uncovered W(110) vs. NH2/NH-terminated amorphous Si3N4 (4.3 and 4.3 per nm² respectively), initial uptake of tris(dimethylamino)silane with no inhibitor, under 10 Pa of precursor by transition-state theory on r²SCAN+rVV10 (no better than guessing on published processes) (remark: this method missed its lab check on sticking probabilities; first steps on ideal surfaces, not a film's selectivity; one patch of a glass that a learned potential made; the reference surface relaxed to a lower form; the slab has a lower form; this approach missed its lab check on selectivity; uptake on W(110) may be too high) -> lg of the substrate-to-substrate uptake rate ratio, W(110) divided by Si3N4, T = 150 °C 12.7, lg of the substrate-to-substrate uptake rate ratio, W(110) divided by Si3N4, T = 250 °C 11.6, lg of the substrate-to-substrate uptake rate ratio, W(110) divided by Si3N4, T = 350 °C 10.8